Calculated properties

crystal & symmetry & method & result \\
\hline
CdAs2 & P21/c & r2SCAN+rVV10 & magnetic moment per atom 0.0 μB/atom \\
Sn8O8(TeO4)(SO4)7 & C2 & G0W0 with spin-orbit coupling & calculated VBM–CBM gap 5.5 eV \\
V₃Ta₂Si(112̄1) slab & P6₃/mmc, No. 194 & PBEsol & surface energy γ 2.9 J m⁻² \\
ilmenite-type VCuO₃ & R3̄, No. 148 & r²SCAN & conduction-band density of states effective mass 7.87 m_0; m*_DOS,h 14.36 m_0; minimum energy separation to the next conduction band for states near the CBM 0.06 eV; m*_e along the lightest axis 2.00 m_0; effective electron mass m_n* in the direction of largest mass 5.69 m_0; magnitude of the exchange splitting of the conduction band edge 0.00 eV \\